DFT results

hydroxylated (101) face of α-cristobalite SiO2 with 4.9 OH nm⁻² present as single silanols, band of the Si-O stretch of OH bonded to Hf and Si (one mode per cell) at the reacting site after the step O-SiMe3* + HfCl4 → O-HfCl3* + SiMe3Cl (earlier: SiMe3(NMe2) binds at O-H and loses NMe2 as HNMe2), slab model with a cell area of 1.6 nm² by GGA-PBEsol (remark: the product may have lower forms) => avg. bond length (stretching bonds) 1.685 angstrom